Simulation summary

hexagonal Fe₂AsI(112̄0) slab [P6̄m2, #187], 7.5 Å slab by GGA-PBEsol -> specific surface energy 0.5 J/m²
cubic Th₃Na(111) slab [Pm3̄m, #221], 11.4 Å slab by PET-OMat-S (machine-learned potential) -> specific surface energy 0.8 J/m²
Pt2GeSi [Pmn21], (100) surface, 3.6 Å film by revPBE (remark: doubtful: it includes the strain energy of another functional's geometry) -> specific surface energy 0.7 J/m²
orthorhombic SnMg₂O₄(100) slab [Pbam, #55], 13.0 Å slab by rigid-ion Morse (force field) -> specific surface energy 1.7 J/m²
rhombohedral ordered CdS₀.₆Se₀.₄(112̄0) slab [R3m, #160], 6.3 Å slab by GGA-PBEsol -> specific surface energy 0.4 J/m²
orthorhombic TiSi(010) slab [Cmmm, #65], 10.3 Å slab by GGA-PBEsol -> specific surface energy 1.4 J/m²
tetragonal Ru₂TiTa(110) slab [P4/mmm, #123], 8.8 Å slab by PET-OMat-S (machine-learned potential) -> specific surface energy 2.2 J/m²
zincblende GaP(110) slab [F4̄3m, #216], 15.6 Å slab by revPBE (remark: doubtful: it includes the strain energy of another functional's geometry) -> specific surface energy 0.6 J/m²; vs experiment: surface energy = 1.9 J/m² (zinc-blende, (110) face)
Pb2SSe [R-3m], (11-20) surface, 8.5 Å film by GGA-PBEsol -> specific surface energy 0.4 J/m²
A-type Y₂O₃(0001) slab, 5.8 Å slab by WC (remark: doubtful: it includes the strain energy of another functional's geometry) -> specific surface energy 0.9 J/m²; vs experiment: Y2O3 (cubic, Ia-3): mean surface energy = 1.66 J/m² (surface enthalpy)
rocksalt TiN(001) slab [Fm3̄m, #225], 18.9 Å slab by GGA-PBEsol -> specific surface energy 1.5 J/m²
MgZnO2 [R-3m], (11-20) surface, 7.6 Å film by GGA-PBE -> specific surface energy 1.8 J/m²